{"formula": "HfO2", "sg": "Pca21", "case": "F replacing O next to Sr replacing Hf, charge 0, spin 1/2, on the O site with 3 Hf at a mean 2.10 Å, about C1 symmetry, nucleus: F with 2 Hf at 2.09 to 2.18 Å and 1 Sr at 2.44 Å, part of the defect, 3.4 Å from the atom with the most spin", "xc": "r²SCAN on HSE06 geometries", "remark": "this charge is never the stable one; the electron may be partly the host's own; in a test radical the isotropic part was over 25% off the all-electron value", "¹⁹F isotropic hfc constant [MHz]": -0.44, "¹⁹F axial hyperfine parameter (A∥ − a_iso)/2 [MHz]": 1.12}
{"formula": "beta-Ga2O3", "sg": "C2/m", "case": "F replacing O next to Li replacing Ga, charge +1, spin 1, on the Ga site with 4 O at a mean 1.84 Å and the O site with 3 Ga at a mean 1.91 Å, about Cs symmetry, nucleus: F with 1 Li at 1.88 Å and 2 Ga at 2.04 Å, part of the defect, 3.02 Å from the atom with the most spin", "xc": "r²SCAN on HSE06 geometries", "remark": "in a test radical the isotropic part was over 25% off the all-electron value", "¹⁹F isotropic hfc constant [MHz]": -1.90, "¹⁹F axial hyperfine parameter (A∥ − a_iso)/2 [MHz]": 3.58}
{"formula": "ZrHfO4", "sg": "Pc", "case": "Al replacing Hf next to F replacing O, polar orthorhombic phase, Hf and Zr in alternate (001) planes, charge +1, spin 1/2, on the O site with 2 Hf and 1 Zr at a mean 2.11 Å, about C1 symmetry, nucleus: F with 1 Hf at 2.08 Å and 1 Zr at 2.21 Å, part of the defect, 2.61 Å from the atom with the most spin", "xc": "HSE06", "remark": "a lower, rearranged state exists; in a test radical the isotropic part was over 25% off the all-electron value", "¹⁹F isotropic hfc constant [MHz]": 3.68, "¹⁹F axial hyperfine parameter (A∥ − a_iso)/2 [MHz]": 12.7}
{"formula": "alpha-quartz GeO2", "sg": "P3121", "case": "Al on Ge's site next to F on O's site, charge +1, spin 1/2, about C1 symmetry, nucleus: F with 1 Al at 1.77 Å and 1 Ge at 1.88 Å, part of the defect, 2.87 Å from the atom with the most spin", "xc": "HSE06", "remark": "HSE06, which gave the structure, may spread the hole too far; in a test radical the isotropic part was over 25% off the all-electron value", "¹⁹F isotropic hfc constant [MHz]": -8.54, "¹⁹F axial hyperfine parameter (A∥ − a_iso)/2 [MHz]": 1.23}